Formula & Symmetry & System & Theory & Remark & Result \\
\hline
amorphous Ta$_2$O$_5$ film with TiN(001) top and bottom electrodes & - & N atom (bonded to 5 Ti at 2.07 to 2.14 Å; in the electrode's outer plane) in a stack & r2SCAN & one small model of the interface & Bader charge of N (ground state) -1.70 e \\
additional O atom in a-NbN & - & averaged over cells, highest saddle of the easiest percolating path & r2SCAN & a learned potential made the glass & distance from O to the nearest host atom 2.07 Å; coordination number of O 5.3 \\
tungsten semicarbide & P$\bar{3}$1m & vacancy-assisted Hf migration, substituting for W, as a complex with a vacant W site & RPBE on r2SCAN geometries & the same calculation in r2SCAN missed its lab check & activation energy of diffusion at a fixed vacancy concentration 2.95 eV \\
indium zinc oxide (amorphous, 2 In per 1 Zn) & - & O atom (bonded to 3 In; to 4 In without the defect; 2.73 Å from the defect) at an O vacancy (charge +2; the missing O was bonded to 3 In and 1 Zn; nearest metals Zn at 2.1 Å, In at 2.4 Å, In at 2.5 Å, In at 3.0 Å and Zn at 3.7 Å) & HSE06 on r2SCAN geometries & such values missed their lab check; a learned potential made the glass; includes a lasting rearrangement of the glass & quadrupole coupling C_Q of ¹⁷O 4.76 MHz \\
initially clean buckled-dimer Si(100)-p(2×2) with 13.5 F atoms added per nm² & - & one impact of a neutral 25 eV H atom, polar angle 0°, aim 0.1 Å from highest Si, trajectory clearing an F at 0.8 Å above the top by 1.30 Å and an F at 0.6 Å above the top by 1.50 Å, T$_{slab}$ = 0 K & r2SCAN molecular dynamics & not checked against measurements; the pseudopotentials make the closest collision's repulsion too low; one trajectory, not a mean & number of the slab's bonds left broken 0.00 \\
densified non-crystalline SiO$_2$ & - & reaction Si-O + NH3 → Si-NH2 + H-O of one molecule with one Si-O bond, attack at the Si of one SiO4 unit, 1.63 Å bond picked for low final-state energy, leaving O shared by 2 Si with a bridging angle of 138° & PBE0-D3(BJ) on r2SCAN+rVV10 geometries & the same calculation in r2SCAN+rVV10 missed its lab check on reaction energies; the glass is a bond-switching model; other bonds change too & reaction energy (from the free gas and the empty glass, negative if favourable) -0.38 eV \\
amorphous In-Ga-Zn oxide (In:Ga:Zn = 1:3:6) & - & Ga atom (bonded to 4 O; 2.43 Å from the defect) at interstitial H (charge +1; as a hydroxyl; nearest metals Zn at 2.2 Å, Zn at 2.4 Å, Ga at 2.4 Å, In at 2.7 Å and Zn at 2.8 Å) & r2SCAN & not checked against measurements; a learned potential made the glass; without the cell's charged background, about 0.2 eV higher per unit of positive charge; with the core hole its sign may differ & initial-state Ga 1s binding-energy shift (relative to its element's mean in the defect-free film) -0.14 eV; initial-state Ga 1s binding-energy shift (relative to the same atom without the defect) 0.06 eV \\
interfacial Cu in the Ir(111)/SiO$_2$(0001) coincidence interface (crystalline SiO$_2$, α-quartz structure, O-terminated) & - & one impurity atom per 0.83 nm², near-coincidence match of 13:4 surface cells, in-plane rotation 13.9°, misfit accommodated by straining SiO$_2$ -0.4% and -0.4% & PBEsol & not checked against measurements; an idealized interface, with no sites tried inside the SiO2; the partner has distorted; may depend strongly on the coverage & segregation energy from a substitutional site in bulk Ir (negative if bound) (most stable site) -0.72 eV \\
indium gallium oxide (amorphous, 1 In per 1 Ga) & - & O atom (bonded to 3 Ga; 3.83 Å from the defect) at an O vacancy holding one H (charge -1; as H on metal; the missing O was bonded to 1 In and 2 Ga; nearest metals Ga at 2.0 Å, Ga at 2.2 Å, In at 2.3 Å, In at 2.8 Å and In at 3.5 Å) & HSE06 on r2SCAN geometries & such values missed their lab check; a learned potential made the glass; metals trap two of the electrons, and in HSE06 such forms are almost never as stable as charge +1; includes a lasting rearrangement of the glass & quadrupole coupling C_Q of ¹⁷O 4.26 MHz \\
process H$_2$O$_2$ + Mo(O)$_2$(OH)(NHMo(O)$_2$(OH)) → Mo(O)$_2$(OH)(NH$_2$) + Mo(O)$_2$(OH)(OOH) in the aqueous phase & - & un-ionized molecules at 1 M in pure water, without explicit solvation & LC-ωPBE-D3(BJ)/SMD//B3LYP-D4 & checked against only a few measurements & Gibbs energy of reaction at 25 °C -47.8 kJ/mol \\
zinc blende SiGe & - & H–O defect pair ($\mathrm{H_{i}}$–$\mathrm{O_{i}}$), atomically ordered alloy, net magnetization 0 μB/cell (q = +1), 1 μB/cell (q = 0), metastable structure at q = +1 & r2SCAN & one charge is never the lowest (negative U); such energies were too low in their lab check & vertical emission energy if radiative (electron capture at charge +1) 0.11 eV; vertical photoionization energy (hole release from charge +1) 0.66 eV \\
InGaZnO4 & P2/m & Mg on Zn's site next to W on In's site, Ga and Zn ordered in rows, charge +1, spin 1, on the In site with 6 O at a mean 2.19 Å, about C1 symmetry, nucleus: In with 6 O at 2.15 to 2.23 Å, 3.32 Å from the atom with the most spin & r2SCAN on HSE06 geometries & sensitive to the k-mesh & quadrupole coupling eQVzz/h of ¹¹⁵In 142 MHz; net spin on the atom (in its Voronoi cell) 0.022 electrons \\
one Cl atom on free-standing graphene with a divacancy whose 4 rim atoms are replaced by N and O in turn & - & - & HSE06-D3(BJ) on r2SCAN+rVV10 geometries & r2SCAN+rVV10 missed the one such barrier measured; bonds of the sheet break open; the atom probably desorbs more easily than it passes; partly strain, at r2SCAN+rVV10's lattice constant & barrier to pass through the sheet from where it lands 2.88 eV \\
Ga2O3 & R-3c & corundum-type structure, in shear on (0001) along [1-100], other stresses relaxed & RPBE & - & true shear stress (at 1.4% shear strain) 0.84 GPa; true shear stress (at 3.5% shear strain) 2.05 GPa; true shear stress (at 7% shear strain) 3.84 GPa; true shear stress (at 10.5% shear strain) 5.16 GPa; true shear stress (at 14% shear strain) 5.82 GPa; true shear stress (at 17.5% shear strain) 5.89 GPa \\
gaseous IrCp(vtms)(CO)⁻ & - & doublet, anion of: carbonyl(cyclopentadienyl)(vinyltrimethylsilane)iridium & ωB97X-D3(BJ) & the ion is at best metastable & Hirshfeld charge on the Ir atom 0.12 e; Hirshfeld charge on the cyclopentadienyl ligand -0.47 e; Hirshfeld charge on the vinyltrimethylsilane ligand -0.40 e; Hirshfeld charge on the carbonyl ligand -0.25 e; Hirshfeld spin population on the Ir atom 0.48; Hirshfeld spin population on the cyclopentadienyl ligand 0.31 \\
hydroxylated monoclinic ZrO2(-111), with 4.5 bridging OH per nm² & - & surface O atom (bonded to 3 Zr, and to Hf of the adsorbate; 0.8 Å below the adsorbate-free surface's top heavy atom) beside intact adsorbed HfCp(NMe2)3, coverage 0.75 per nm² & r2SCAN on r2SCAN+rVV10 geometries & partly dissociated, with a bond stretched by over 18%; at best metastable, as a reacted form is lower; a bond of the surface opens & Bader charge of O (ground state) -1.36 e; Bader charge of O (with the core hole, counting its charge) -0.84 e \\
Ru(10$\bar{1}$1) with one top-layer Ru atom replaced by Nb & - & - & BEEF-vdW on rescaled rev-vdW-DF2 geometries & the same calculation in rev-vdW-DF2 missed its lab check on pure metals & substitution energy (Nb taken from solid Nb, Ru returned to solid Ru) -0.82 eV; segregation energy (from the like site 4.4 Å deep, negative if this site is favored) -0.19 eV \\
gallium zinc oxide (amorphous, 1 Ga per 5 Zn) & - & Ga atom (bonded to 4 O at 1.82 to 1.89 Å) (the lower in coupling of 2 such), defect-free quenched configuration #5 & HSE06 on r2SCAN geometries & such values missed their lab check; a learned potential made the glass & quadrupole coupling C_Q of ⁷¹Ga -14.3 MHz \\
pristine (111) facet of Al & - & ordered monolayer of the alkyne C6H10 (R-C≡CH → RCC* + ½ H2, R = butyl), areal density 4.84 nm⁻², 1-molecule supercell & BEEF-vdW on rev-vdW-DF2 geometries & not checked against measurements & work function of the uncoated surface 4.32 eV \\
tetragonal strontium titanium oxide & I4/mcm & substitutional Pt impurity at the Ti site, charge -1, spin 1/2, about C1 symmetry, nucleus: O with 1 Ti at 1.92 Å, 1 Pt at 2.00 Å and 4 Sr at 2.63 to 2.90 Å, 2.0 Å from the atom with the most spin & r2SCAN on HSE06 geometries & some of the distortion may be the host's own & quadrupole coupling eQVzz/h of ¹⁷O -5.85 MHz; net spin on the atom (in its Voronoi cell) 0.012 electrons \\
interstitial H near the interface of nitrided SiO2 on 4H-SiC(11-20) & - & 2.1 Å into the amorphous SiO2 from interface 1, bonded to 1 N at charge +1, bonded to 1 Si at charge -1, Fermi level at the VBM of 4H-SiC, against H2 molecules & HSE06 & one site in one model; its depth differs with its charge; not checked against measurements & formation energy (charge +1) -1.54 eV \\
amorphous In-Ga-Zn oxide (In:Ga:Zn = 1:2:1) & - & O atom (of a hydroxyl; neighbours In at 2.16 Å (which has 5 O), In at 2.24 Å (5 O), In at 2.65 Å (5 O); H at 0.974 Å; 0.97 Å from the defect) at an O vacancy holding two H (charge +2; as one H on metal and a hydroxyl; the missing O was bonded to 2 In, 1 Ga and 1 Zn; nearest metals Zn at 2.0 Å, In at 2.2 Å, In at 2.3 Å, Ga at 2.5 Å and In at 3.4 Å) & LAK on r2SCAN geometries & such values missed their lab check; a learned potential made the glass & quadrupole coupling C_Q of ¹⁷O -6.13 MHz; field-gradient asymmetry η 0.69 \\
clean rutile GeO$_2$(110) & - & ordered monolayer of the amine C18H39N (R-NH2 → RNH2*, R = octadecyl), areal density 3.74 nm⁻², 2-molecule supercell & rev-vdW-DF2 & this kind of calculation missed its lab check; sensitive to the slab's thickness; such changes were mostly too negative & change in work function on coating (the step in the vacuum level, with no band bending) -3.24 eV \\
a-Al$_2$O$_3$ with 7.2 OH/nm² & - & etch step *Al + *OH + HI(g) → *Al-I + H2O(g) (HI turning OH into H2O), cell area 1.11 nm² & ωB97M-V//r2SCAN+rVV10 & not checked against measurements; a higher saddle may lie on the way; a lower path may exist; one patch of a glass that a learned potential made; other bonds change too; the saddle covers only a later part of the step; the saddle covers only part of the step; the surface is metastable, as it has a lower form & reverse barrier (from the adsorbed products) 0.04 eV \\
Cl$_2$/hydroxylated wz-ZnO(0001) with a bridging OH coverage of 5.6 nm⁻² & - & molecular adsorbate, areal density 0.92 nm⁻² & r2SCAN+rVV10 & partly dissociated, with a bond stretched by over 18%; the slab has an unscreened polarization field; at best metastable, as a reacted form is lower in r2SCAN+rVV10; a bond of the surface opens & net Bader charge on the adsorbate -0.42 e; vacuum level shift on adsorption 0.74 eV \\
gallium zinc oxide (amorphous, 2 Ga per 1 Zn) & - & O atom (bonded to 2 Ga and 1 Zn; 3.77 Å from the defect) at an O vacancy (charge 0; the missing O was bonded to 2 Ga and 1 Zn; nearest metals Ga at 1.5 Å, Ga at 1.6 Å, Zn at 2.4 Å, Zn at 3.1 Å and Ga at 3.2 Å) & HSE06 on r2SCAN geometries & such values missed their lab check; a learned potential made the glass & quadrupole coupling C_Q of ¹⁷O 5.62 MHz \\
2H polytype of MoSe$_2$ (P63/mmc) with fluorine replacing 6.25% of the selenium (2.0×10²¹ dopant atoms per cm³) & - & bulk layered crystal, periodic array of neutral dopants, at the undoped r2SCAN+rVV10 lattice, site symmetry m & r2SCAN+rVV10 & not checked against measurements; another form is close in energy, and other methods may prefer it & mean nearest-neighbor distance of F 2.345 Å; shortest nearest-neighbor distance of F 2.166 Å; longest nearest-neighbor distance of F 2.702 Å; displacement of F from the lattice site 0.44 Å; magnetic moment per dopant 1 μB; mean nearest-neighbor distance of the replaced atom in the undoped host 2.530 Å \\
zinc blende gallium(III) phosphide & - & substitutional Rh impurity at the Ga site, spin magnetic moments of 1 and 0 μB in charge states +1 and 0, respectively & r2SCAN & the spin is unsure & mass-weighted displacement ΔQ between the charge states (+1/0) 3.85 amu^½ Å; largest displacement of an atom between the charge states (+1/0) 0.20 Å \\
unmodified WO$_3$(001) in the monoclinic phase & - & ordered monolayer of C6H6O (R-OH → RO* + H*, R = phenyl, H* on a surface anion), areal density 3.69 nm⁻², 2-molecule supercell & optB88-vdW on rev-vdW-DF2 geometries & this kind of calculation missed its lab check; such changes were mostly too negative; protons moved, so the layer isn't quite the equation's product & change in work function on coating (the step in the vacuum level, with no band bending) -1.30 eV \\
titanium diboride & P6/mmm & interstitial Mn diffusion & r2SCAN & not checked against measurements & migration barrier (within the (001) plane) 0.42 eV; upper bound on the migration barrier (in all three dimensions) 1.94 eV \\
cubic boron arsenide & - & Si–vacancy defect pair ($\mathrm{Si_{B}}$–$\mathrm{v_{B}}$), in the lowest-energy configuration along its migration path & r2SCAN & not checked against measurements & relaxation volume (charge -2, Fermi level at the valence band top) 11.4 Å³; relaxation volume (charge -2, Fermi level at the conduction band bottom) 13.7 Å³ \\
HfZrO4 & Pc & C on O's site next to Ti on Hf's site, polar orthorhombic phase, Hf and Zr in alternate (001) planes, charge +1, spin 1/2, on the O site with 2 Hf and 1 Zr at a mean 2.11 Å, about C1 symmetry, nucleus: O with 2 Zr at 2.00 to 2.08 Å and 1 Ti at 2.33 Å, 2.64 Å from the atom with the most spin & r2SCAN on HSE06 geometries & this charge is never the stable one & net spin on the atom (in its Voronoi cell) 0.030 electrons \\